[r2SCAN] niobium tungsten molybdenum carbide (NbW4MoC6) in P-6m2: DOS within ~0.4 eV of E_F = 0.257 states/eV per atom
[PBEsol+U] CuNiGe3O8 in Cm: largest atomic spin magnetic moment = 1.776 Bohr magnetons
[PET-OMAD-S+D3(BJ) (machine-learned potential)] BaAgSeF in P4/nmm: atomic volume = 20.6 Å³ per atom
[PBEsol] AgGaTe2 in I-42d: calculated energy band gap = 0.26 eV; vs experiment: band gap 1.32 eV (chalcopyrite, 300 K)